Calculated properties

Crystal  Space group  System  Method  Density of states within about 0.4 eV of the Fermi level [states/eV per atom]
LaYCo2  C2  -  vdW-DF-cx  1.278
Al$_4$RhRu$_3$  P4/mmm  $\mathrm{Zn_{Al}}$ (next to 4 Rh and 4 Ru), 1-in-16 replacement  rVV10  0.652
AuOP$_2$Y$_2$  C2/m  $\mathrm{Cl_{O}}$, 1-in-6 replacement  r2SCAN  0.153
TaB$_2$ (tantalum diboride)  P$\bar{3}$m1  -  PBEsol  0.331
Zr3AlC2 MAX phase  P63/mmc  -  HSE06  0.224
ordered Sn$_{0.4}$Si$_{0.6}$  Cm  $\mathrm{As_{Sn}}$ (site 1 of 4), 1-in-12 replacement  HSE06  0.168
CrB-type scandium monosilicide  Cmcm  -  optB88-vdW  0.552
Ag$_2$Al$_5$Sr  Immm  $\mathrm{Cd_{Ag}}$, 1-in-8 replacement  AM05  0.309
AuBiOS  Cmme  -  LDA  0.058
ordered Hf$_{0.5}$Ti$_{0.5}$Ir$_2$Zn  P4/mmm  neutral $\mathrm{Ti_{Ir}}$, supercell of 32 atoms  r2SCAN  0.323
Co$_2$Si$_3$V  R3m  $\mathrm{Pt_{Co}}$ (next to 7 Si and 1 V), 1-in-8 replacement  HISS+SOC  0.177
Ge$_2$MoSi$_4$W$_2$  Fmm2  -  WC  0.170